Calculated properties

We ran DFT (PBEsol) on the band of the antisymmetric C-H stretch of CH3 bonded to N (the higher in wavenumber of 2 such; 6 modes per cell) at the reacting site after the step Hf(NEtMe)4 → Hf(NEtMe)3* + NEtMe* on clean p(2×2)-reconstructed Ge(100) surface with asymmetric dimers (A_cell = 1.3 nm²) (remark: another conformer than in r2SCAN+rVV10; the product may have lower forms) and found that its mean harmonic wavenumber weighted by IR intensity is 2974 cm^-1. We ran ωB97M-V//ωB97X-D3(BJ) on the reactant complex of the gas-phase protolysis MoCp2Cl2 + CH3OH → Mo(CH3O)CpCl2 + CpH (2S+1 = 1) (remark: not checked against measurements) and found that its enthalpy relative to the separated reactants at 298 K is -41.6 kJ mol⁻¹. When the complex formed by a B substitutional on Si and a Mg substitutional on Si in 4H-silicon carbide (P63mc) (kk configuration on the Si sublattice in 4H, 0 charge state, total spin 3/2, near-C1 symmetry) is calculated with hybrid DFT (HSE06) (remark: the ground state is unsure), the total spin population on the B atoms is 0.00 electrons, the total spin population on the C atoms is 2.74 electrons, the total spin population on the Mg atoms is 0.16 electrons and the total spin population on the Si atoms is 0.10 electrons. When C migration by the interstitial mechanism in TaB2 (P6/mmm) is calculated with PBEsol on rescaled r²SCAN geometries (remark: not checked against measurements; the real crystal is probably full of vacancies, unlike this ideal one), the migration barrier for 3D diffusion without ZPE correction is 0.77 eV and the migration energy Em for three-dimensional diffusion including r2SCAN ZPE is 0.72 eV. We ran HSE06 at r²SCAN's lattice on a substitutional S impurity in diamond cubic silicon (Fd-3m) (charge +2, Td symmetry, atom: the defect's S, with 4 Si as neighbours) and found that its highest single-atom vibrational wavenumber in a 64-site cell with one k-point and all other atoms frozen is 250 cm^-1. When random substitution of molybdenum by vanadium in molybdenum (Mo) (Im-3m) (defect-to-lattice-site ratio 6.0:100, frozen ions, orientationally averaged) is calculated with PBEsol + Kubo-Greenwood (remark: the extrapolation to zero broadening is over 20% unsure), the residual electrical resistivity is 1.5 μΩ cm and the ρ_res/c (c = defect concentration) is 0.25 μΩ cm per % of sites. When the oxidation of the Si-Si bond in the silicon cluster model SiH(SiH3)2-SiH3 by H2O2 in aqueous solution (stepwise oxidative pathway, 1 M etchant, 2 added explicit waters) is calculated with ωB97M-V/SMD//B3LYP-D4 (remark: this method missed its lab check), the electronic energy of the reactant complex relative to the isolated reactants is -18.7 kJ mol⁻¹, the Eel(TS1, Si-O formation) − Eel(separated reactants) is 74.7 kJ mol⁻¹, the intermediate (bond intact) ΔEel vs. infinitely separated reactants is 65.2 kJ mol⁻¹, the ΔEel of the second saddle point vs. separated reactants, Si-O forms, Si-Si breaks, O-O breaks and H transfer is 81.6 kJ mol⁻¹ and the ΔEel(separated reactants → product complex) is -504.3 kJ mol⁻¹. We ran PBE0-D3(BJ)/SMD//B3LYP-D4 on the aqueous SiF3-Ge(SiH3)3 + F⁻ reaction (Si–Ge cleavage, SiGe cluster model) (3 extra explicit H2O, [etchant] = 1 M, associative pathway) (remark: this method missed its lab check) and found that its G(first intermediate, adduct) − G(separated reactants) at 25 °C is -20.4 kJ mol⁻¹, its ΔG of TS2 vs. separated reactants (Si–O formation, 25 °C) is 1.0 kJ mol⁻¹, its relative free energy at 25 °C of the adduct formed as the second intermediate, with the sum of the isolated reactants set to zero is -11.5 kJ mol⁻¹, its ΔG(TS3, Si–Ge cleavage) vs. separated reactants at 25 °C is 0.4 kJ mol⁻¹, its Gibbs free energy change ΔG from the free reactants to the 3rd intermediate (bond broken, central atom bearing a new group) at 25 °C is -15.9 kJ mol⁻¹ and its ΔG_INT4 relative to infinitely separated reactants (bond cleaved, new group on the centre), 25 °C is -12.6 kJ mol⁻¹. We ran r²SCAN+rVV10 on the etch step (*C)2(*CF)CF + HF(g) → (*C)(*CF)CF2 + *CH (HF breaking the C-C back bond) on diamond(100)(2×1) with a single F on every dimer atom (1.01 nm² slab model) (remark: its k-points omit Γ, so the gap may be too wide) and found that its calculated electronic band gap of the thin slab prior to the step, with surface states included is 4.14 eV, its calculated thin-slab energy gap at the reaction saddle point, taking surface states into account is 2.83 eV and its calculated bandgap of the thin slab with surface states in the adsorbed-product configuration is 4.05 eV. We ran HSE06 on r²SCAN geometries on Ge on B's site at the B core of the 90° Shockley partial in BAs (F-43m) (Burgers vector 1/6⟨112⟩, line along ⟨110⟩, glide plane (111), core structure: glide set, with the double-period reconstruction, one defect per 13.5 Å of line) (remark: the same calculation in r2SCAN missed its lab check in Si; includes the potential of a charged line, which depends on the cell) and found that its Eb to the dislocation (Eb > 0 attractive), EF − E_VBM = 0.13 eV is 1.62 eV and its Eb to the dislocation (Eb > 0 attractive), EF − E_VBM = 0.98 eV is 1.62 eV. When the Al primary knock-on atom (PKA) in aluminium fluoride (AlF3) (α-AlF3 structure, struck atom bonded to 6 F, 176-atom cell, T = 0 K, recoil along [-0.28 1 -0.72 -0.28] (four-index hexagonal axes), 24° off the nearest bond vector, passing 0.8 Å from the F atom 1.6 Å ahead) is calculated with r²SCAN molecular dynamics (remark: not checked against measurements; a lower window of damage may have been missed; from the kinematics of one head-on collision with a free atom), the threshold H ion energy for any lasting displacement damage is 510 eV, the threshold He ion energy for any lasting displacement damage is 157 eV, the threshold B ion energy for any lasting displacement damage is 86.7 eV, the threshold F ion energy for any lasting displacement damage is 73.0 eV, the threshold Ar ion energy for any lasting displacement damage is 73.6 eV and the threshold As ion energy for any lasting displacement damage is 90.9 eV. When the aqueous cleavage of the Zn-O bond of Zn(OH)(H2O)2-OZn(OH)(H2O)2 (a cluster model of an oxide of In, Ga, Zn or Sn, such as IGZO or ITO) by water (helped by NH3) (3 more waters included explicitly, 1 mol dm⁻³ etchant, proceeds by hydrolysis) is calculated with PBE0-D3(BJ)/SMD//B3LYP-D4 (remark: this method missed its lab check; the metal has fewer neighbors than in many solids, so may react far more easily than its film; the metal may hold too few waters; ωB97M-V's barriers on metals are below measured ones; forms with a further bridge, which can be much lower, were left out), the Δ‡G at 25 °C (greatest increase from the reactants or any preceding local minimum, counting those off the path) is 64.0 kJ mol⁻¹ and the log₁₀(k_TST/s⁻¹) per bond (25 °C, [etchant] = 1 M) is 1.6.